Computed values

We ran r²SCAN+rVV10 on calcium and molybdenum co-doped HfO2, monoclinic P21/c polymorph, 3.12% and 3.12% of cation sites respectively (stress-free, one quasi-random Hf30CaMoO64 cell) and found that its mean Bader charge of Ca is 1.57 e, its mean Bader charge of Hf is 2.72 e, its mean Bader charge of Mo is 2.85 e and its mean Bader charge of O is -1.34 e.
We ran r²SCAN+rVV10 on HfO2 + 6.25 at.% Ca (cation basis), orthorhombic Pbca, antipolar, with 3.12% of O sites empty to balance the dopant charge (clamped to the polar phase's (001) plane at +2% biaxial strain, in its own lowest orientation, one quasi-random Hf30Ca2O62 cell) and found that its mean Bader charge of Ca is 1.59 e, its mean Bader charge of Hf is 2.72 e and its mean Bader charge of O is -1.37 e.